At the ωB97M-V//r²SCAN+rVV10 level, the reaction O-Mn(EtCp)* + H2O + H2O → O-Mn(OH)* + EtCpH + H2O (co-reactant's ligand exchange; following O-H* + Mn(EtCp)2 → O-Mn(EtCp)* + EtCpH; the grafted Mn is bonded to one O and one OH of the surface) on α-cristobalite SiO2(101) with 4.9 single silanols per nm² (1.63 nm² cell) (remark: not checked against measurements) shows an E_ads of both co-adsorbed molecules before reaction (negative if bound) of -1.68 eV, a reaction energy after desorption of the gaseous product, relative to the separated reactants of 0.31 eV, a pre-desorption reaction energy, from separated reactants to adsorbed products of -1.47 eV and a total E_des of the two product gases of 1.78 eV.